Ge substituting for N in AlN (charge +1, spin 1, about Cs symmetry, nucleus: N with 4 Al at 1.86 to 1.90 Å, 3.05 Å from the atom with the most spin, mean of 2 alike) was studied in r²SCAN on HSE06 geometries (remark: in a test radical the isotropic part was over 25% off the all-electron value), where its a_iso(¹⁴N) equals 9.51 MHz and its ¹⁴N anisotropic hyperfine constant b (A∥ = a + 2b) equals 2.37 MHz.

Within DD-PBE0 on HSE06 geometries, Ge substituting for Ga neighboring a Ga vacancy defect in GaN (charge +1, spin 3/2, about C1 symmetry, nucleus: N with 3 Ga at 1.92 to 1.94 Å, 3.6 Å from the atom with the most spin, mean of 2 alike) (remark: the ground state is unsure) is found to have an a_iso(¹⁴N) of 10.8 MHz, a ¹⁴N anisotropic hyperfine constant b (A∥ = a + 2b) of 12.6 MHz, an e²Qq/h (¹⁴N) of 4.11 MHz and an atomic spin population (Voronoi partitioning) of 0.834 electrons.

Within r²SCAN on HSE06 geometries, P substituting for Si neighboring a N vacancy defect in beta-N4Si3 in P6_3/m (charge -1, spin 1/2, on the N site with 3 Si at a mean 1.74 Å, about C1 symmetry, nucleus: N with 3 Si at 1.72 to 1.81 Å, 3.3 Å from the atom with the most spin) (remark: this charge is never the stable one; in a test radical the isotropic part was over 25% off the all-electron value) is found to have an a_iso(¹⁴N) of 33.4 MHz and a ¹⁴N anisotropic hyperfine constant b (A∥ = a + 2b) of 1.59 MHz.

A N-on-O antisite defect neighboring a H interstitial in sinoite (N2OSi2) (charge -1, spin 1/2, about Cs symmetry, nucleus: N with 3 Si at 1.70 to 1.77 Å, 1.77 Å from the atom with the most spin, mean of 2 alike) was studied in r²SCAN on HSE06 geometries (remark: this charge is never the stable one; in a test radical the isotropic part was over 25% off the all-electron value), where its a_iso(¹⁴N) equals 23.8 MHz and its ¹⁴N anisotropic hyperfine constant b (A∥ = a + 2b) equals 1.28 MHz.